With vdW-DF2, we obtain for rhombohedral Pb3Zn2SeTe4 [R3m] a calculated band-gap energy of 0.00 eV. With GGA-PBEsol, we obtain for rhombohedral Hf2NbMo3 [R-3m] (under biaxial strain of +2% in the (0001) plane) a calculated band-gap energy of 0.00 eV.